When the gas-phase formation of Ir(PH2)F5 and HF from IrF6 and PH3 by protonolysis is calculated with ωB97M-V//ωB97X-D3(BJ), the Eckart-barrier tunnelling coefficient for the highest transition state on the quartet path at 100 °C is 1, the Eckart-barrier tunnelling coefficient for the highest transition state on the quartet path at 200 °C is 1, the Eckart-barrier tunnelling coefficient for the highest transition state on the quartet path at 300 °C is 1 and the Eckart-barrier tunnelling coefficient for the highest transition state on the quartet path at 400 °C is 1.
We ran ωB97M-V//ωB97X-D3(BJ) on the gas-phase oxygen transfer TaHCp2 + N2O → TaH(O)Cp2 + N2 and found that its Eckart tunneling correction factor for the highest transition state on the singlet pathway at 100 °C is 1, its Eckart tunneling correction factor for the highest transition state on the singlet pathway at 200 °C is 1, its Eckart tunneling correction factor for the highest transition state on the singlet pathway at 300 °C is 1 and its Eckart tunneling correction factor for the highest transition state on the singlet pathway at 400 °C is 1.
We ran ωB97M-V//ωB97X-D3(BJ) on RhCl(CO)2 + HF → RhHClF(CO)2 (gas phase, oxidative addition) and found that its Eckart tunnelling factor κ at 100 °C for the highest TS is 1.6, its Eckart tunnelling factor κ at 200 °C for the highest TS is 1.3, its Eckart tunnelling factor κ at 300 °C for the highest TS is 1.2 and its Eckart tunnelling factor κ at 400 °C for the highest TS is 1.2.
We ran ωB97M-V//ωB97X-D3(BJ) on the gas-phase abstraction Ti(N(CH3)2)3Cp + CH3 → Ti(CH3NCH2)(N(CH3)2)2Cp + CH4 and found that its Eckart tunnelling factor κ at 100 °C for the highest TS is 3.2, its Eckart tunnelling factor κ at 200 °C for the highest TS is 2, its Eckart tunnelling factor κ at 300 °C for the highest TS is 1.6 and its Eckart tunnelling factor κ at 400 °C for the highest TS is 1.4.
When the gas-phase abstraction Ir(Me-amd)(CO)2 + Cl → Ir(CH3NC(CH3)NCH2)(CO)2 + HCl (Me-amd: N,N'-dimethylacetamidinate) is calculated with ωB97M-V//ωB97X-D3(BJ), the Eckart tunnelling factor κ at 100 °C for the highest TS is 1, the Eckart tunnelling factor κ at 200 °C for the highest TS is 1, the Eckart tunnelling factor κ at 300 °C for the highest TS is 1 and the Eckart tunnelling factor κ at 400 °C for the highest TS is 1.
We ran ωB97M-V//ωB97X-D3(BJ) on the gas-phase ligand exchange Cu(dmap)2 + SiH2Cl2 → CuH(dmap) + SiHCl2OCH(CH2N(CH3)2)(CH3) (dmap: 1-dimethylamino-2-propoxide) and found that its Eckart tunnelling factor κ at 100 °C for the highest TS is 1, its Eckart tunnelling factor κ at 200 °C for the highest TS is 1, its Eckart tunnelling factor κ at 300 °C for the highest TS is 1 and its Eckart tunnelling factor κ at 400 °C for the highest TS is 1.
We ran ωB97M-V//ωB97X-D3(BJ) on the gas-phase ligand exchange Ti(N(CH3)2)3Cp + AlCl3 → Ti(N(CH3)2)2CpCl + Al(N(CH3)2)Cl2 and found that its Eckart tunnelling factor κ at 100 °C for the highest TS is 1, its Eckart tunnelling factor κ at 200 °C for the highest TS is 1, its Eckart tunnelling factor κ at 300 °C for the highest TS is 1 and its Eckart tunnelling factor κ at 400 °C for the highest TS is 1.
When the gas-phase oxidative addition Ru(cymene) + CH3OH → RuH(cymene)(CH3O) (cymene: p-cymene) is calculated with ωB97M-V//ωB97X-D3(BJ) (ωB97X-V for some structures), the Eckart tunneling correction factor for the highest transition state on the singlet pathway at 100 °C is 1, the Eckart tunneling correction factor for the highest transition state on the singlet pathway at 200 °C is 1, the Eckart tunneling correction factor for the highest transition state on the singlet pathway at 300 °C is 1 and the Eckart tunneling correction factor for the highest transition state on the singlet pathway at 400 °C is 1.
When the gas-phase protonolysis Ir(acac)(CO)2 + CH3SH → Ir(CH3S)(CO)2 + Hacac (Hacac: acetylacetone (enol), acac: acetylacetonate) is calculated with ωB97M-V//ωB97X-D3(BJ), the Eckart tunnelling factor κ at 100 °C for the highest TS is 1, the Eckart tunnelling factor κ at 200 °C for the highest TS is 1, the Eckart tunnelling factor κ at 300 °C for the highest TS is 1 and the Eckart tunnelling factor κ at 400 °C for the highest TS is 1.
When the gas-phase reaction Rh(hfac)(CO) + CH3CH2I → Rh(C2H5)(hfac)I(CO) (hfac: hexafluoroacetylacetonate) is calculated with ωB97M-V//ωB97X-D3(BJ), the Eckart tunnelling factor κ at 100 °C for the highest TS is 1, the Eckart tunnelling factor κ at 200 °C for the highest TS is 1, the Eckart tunnelling factor κ at 300 °C for the highest TS is 1 and the Eckart tunnelling factor κ at 400 °C for the highest TS is 1.
When the gas-phase formation of GeCl(NH2)3 and HCl from GeCl2(NH2)2 and NH3 by protonolysis is calculated with ωB97M-V//ωB97X-D3(BJ), the Eckart tunnelling factor κ at 100 °C for the highest TS is 1, the Eckart tunnelling factor κ at 200 °C for the highest TS is 1, the Eckart tunnelling factor κ at 300 °C for the highest TS is 1 and the Eckart tunnelling factor κ at 400 °C for the highest TS is 1.
When the gas-phase formation of Ta(CH3O)(OH)4 and CH3OH from Ta(CH3O)2(OH)3 and H2O by protonolysis is calculated with ωB97M-V//ωB97X-D3(BJ), the Eckart tunnelling factor κ at 100 °C for the highest TS is 1, the Eckart tunnelling factor κ at 200 °C for the highest TS is 1, the Eckart tunnelling factor κ at 300 °C for the highest TS is 1 and the Eckart tunnelling factor κ at 400 °C for the highest TS is 1.